First-principles data

crystal & space group & theory & remark & average electron effective mass [m0] \\
\hline
GeIBr2 & C2/m & TASK & doubtful & 2.80 \\
CIN & P4/nmm & DFT-LDA & - & 1.28 \\